Computed values

Q: What does WC give for Li3NbSeTe3 [R3m]?
A: The electron band mass is 0.72 m0.